Formula & Space group & Case & Functional & Remark & Result \\
\hline
Cd2Pb2S3Se & R-3m, #166 & - & LDA & - & average volume per atom 22.5 Å3/atom \\
Ga3In2SbAs4 & R3m, #160 & - & PET-MAD-S 1.6 (machine-learned potential) & without LO-TO splitting & highest optical phonon frequency at Γ 263 cm-1 \\
IrLaSb & P63/mmc, #194 & - & HSE06 & doubtful: it includes the strain energy of another functional's geometry & heat of formation -0.97 eV per atom \\
Y6SnSiC2 & Fm-3m & - & PBEsol & - & electronic density of states near the Fermi level (within about 0.4 eV) 0.404 states/eV per atom \\
Pd3Ta & Pmmn, #59 & - & PBEsol & - & compression modulus 236 GPa \\
ZrYSb & I4/mmm, #139 & - & r2SCAN+rVV10 & - & average volume per atom 25.1 Å3/atom \\
HfSSe & P3m1, #156 & +2% (0001) biaxial strain & r2SCAN+D3(BJ) & - & average volume per atom 24.5 Å3/atom \\
BaAu2In & R-3m & - & HSE06 & - & elastic modulus C13 27.96 GPa; elastic modulus C33 58.31 GPa; elastic modulus C44 13.79 GPa; Poisson's ratio from the Hill-averaged bulk and shear moduli 0.326; aggregate compressional wave velocity VP 2.791 km/s; vt (polycrystal) 1.419 km/s \\